- wurtzite GaN with Be on 8.33% of the cation sites and Si on 8.33% of the cation sites, stress-free, one quasi-random Ga40Be4Si4N48 cell, single domain: r²SCAN (remark: not checked against measurements) piezoelectric constant e33 0.57 C/m², piezoelectric constant e31 -0.37 C/m², piezoelectric constant e15 -0.23 C/m², piezoelectric constant e31,f of a clamped film -0.51 C/m²
- polar Pca2₁ ZrO2 with cation-site Sc and anion-site F fractions of 12.5% and 6.25% respectively, mechanically free, single Zr28Sc4O60F4 SQS, monodomain, long axis as 1, polarization as 3, sign of P taken from the fluorite reference: GGA-PBEsol (remark: not checked against measurements) piezoelectric constant e33 -1.25 C/m², piezoelectric constant e31 -1.42 C/m², piezoelectric constant e32 -1.61 C/m², piezoelectric constant e15 -0.29 C/m², piezoelectric constant e24 0.62 C/m²